Simulation summary

DFT-PBE predicts that monoclinic Mg2GeSiO6 (Cc) ([010] axis strained uniaxially by +3.6%) has a mh* (harmonic average over directions) of 4.381 mₑ, an E_strain of 4.078 meV per atom and a uniaxial stress σ (positive in tension) of 3.212 GPa.
DFT-r2SCAN predicts that Hf4CoIr3Sb4 (P-43m) (+3% uniaxial strain along [111], other dimensions held) has a mh* (harmonic average over directions) of 0.304 mₑ, an E_strain of 14.49 meV per atom and a uniaxial stress σ (positive in tension) of 7.473 GPa.
DFT (LDA) predicts that HfNBr (R-3m) (on the lattice of HfNCl) has a mh* (harmonic average over directions) of 0.560 mₑ.
DFT (LDA) gives rhombohedral GeSi7 (R3m) (ε_biax = -1% in the (0001) plane) a mh* (harmonic average over directions) of 0.205 mₑ, an E_strain of 2.611 meV per atom and a mean in-plane normal stress in the tension-positive convention of -2.164 GPa.